InGa3Al2N6 (indium gallium aluminum nitride) [P-4m2]
functional: MACE-MPA-0 (machine-learned potential)
formation energy per atom: -0.71 eV atom⁻¹

Zr5HfN6 (zirconium hafnium nitride) [Pmmm]
functional: revPBE
remark: doubtful: it includes the strain energy of another functional's geometry
formation energy per atom: -1.78 eV atom⁻¹

SnGe2C [P3m1]
functional: rev-vdW-DF2
formation energy per atom: 0.47 eV atom⁻¹

TiSiC2 [R3m]
functional: PBE
remark: doubtful: it includes the strain energy of another functional's geometry
formation energy per atom: -0.10 eV atom⁻¹

Sn2SSe [R-3m]
functional: r2SCAN+rVV10
formation energy per atom: -0.46 eV atom⁻¹

ZnMgGeO4 [I212121]
functional: PBEsol+D3
remark: doubtful: it includes the strain energy of another functional's geometry
formation energy per atom: -1.95 eV atom⁻¹

Lu2GaAlO6 [P-6m2]
functional: PBEsol
remark: doubtful: it includes the strain energy of another functional's geometry
formation energy per atom: -3.17 eV atom⁻¹

Fe3CoB4 (iron cobalt boride) [Pm]
functional: RPBE
remark: doubtful: it includes the strain energy of another functional's geometry
formation energy per atom: -0.33 eV atom⁻¹